At the DFT (r2SCAN) level, Cs2Rb(CO3)2 (space group C2/m) shows a shortest C–O distance of 1.28 Å, a shortest Rb–O distance of 2.82 Å and a shortest Cs–O distance of 3.18 Å.
According to DFT (r2SCAN), monoclinic Tl₂Cu₂MnS₄ (space group #12) has a shortest Cu–S distance of 2.26 Å, a shortest Mn–S distance of 2.39 Å and a shortest Tl–S distance of 3.09 Å.
At the DFT (r2SCAN) level, monoclinic CuGaW₂O₈ (space group #15) shows a shortest W–O distance of 1.80 Å, a shortest Ga–O distance of 1.94 Å and a shortest Cu–O distance of 2.08 Å.
According to DFT (r2SCAN), trigonal La₂ON (space group #164) has a shortest La–N distance of 2.58 Å and a shortest La–O distance of 2.63 Å.
At the r2SCAN+U level, triclinic CsCeSn₂Br₈ (space group #2) shows a shortest Sn–Br distance of 2.65 Å, a shortest Ce–Br distance of 2.89 Å and a shortest Cs–Br distance of 3.54 Å.
At the DFT (r2SCAN) level, tetragonal NbRu₂Zn (space group #123) shows a shortest Ru–Zn distance of 2.64 Å and a shortest Nb–Ru distance of 2.69 Å.
According to DFT (r2SCAN), trigonal MgPtAsO₆ (space group #163) has a shortest As–O distance of 1.84 Å, a shortest Pt–O distance of 1.97 Å and a shortest Mg–O distance of 2.12 Å.
According to DFT (r2SCAN), orthorhombic HfVAl (space group #63) has a shortest V–Al distance of 2.64 Å and a shortest Hf–V distance of 2.78 Å.
According to DFT (r2SCAN), Zr2RhZn16 (space group R3m) has a nearest-neighbour spacing d(Zn–Zn) of 2.47 Å, a shortest Rh–Zn distance of 2.62 Å, a shortest Zr–Rh distance of 2.89 Å and a shortest Zr–Zn distance of 2.98 Å.
At the DFT (r2SCAN) level, monoclinic Fe₃Sn₄ (space group #12) shows a nearest-neighbour spacing d(Fe–Fe) of 2.57 Å and a shortest Fe–Sn distance of 2.62 Å.
At the DFT (r2SCAN) level, cubic Hf₃Ni₃As₄ (space group #220) shows a shortest Ni–As distance of 2.39 Å and a shortest Hf–Ni distance of 2.63 Å.
According to DFT (r2SCAN), tetragonal La₂Zn₄Ga₃Sn (space group #115) has a shortest Zn–Ga distance of 2.43 Å, a shortest Zn–Sn distance of 2.68 Å and a shortest La–Ga distance of 3.32 Å.
According to DFT (r2SCAN), orthorhombic Hf₄CN (space group #74) has a shortest Hf–N distance of 2.24 Å and a shortest Hf–C distance of 2.25 Å.
According to DFT (r2SCAN), hexagonal Nb₂NiAl₃ (space group #194) has a shortest Ni–Al distance of 2.45 Å and a nearest-neighbour spacing d(Nb–Nb) of 2.81 Å.
According to DFT (r2SCAN), hexagonal TiNi₆In (space group #187) has a nearest-neighbour spacing d(Ni–Ni) of 2.45 Å, a shortest Ti–Ni distance of 2.58 Å and a shortest Ni–In distance of 2.59 Å.
At the DFT (r2SCAN) level, PtAu2F8 (space group P21/c) shows a shortest Pt–F distance of 1.95 Å and a shortest Au–F distance of 2.00 Å.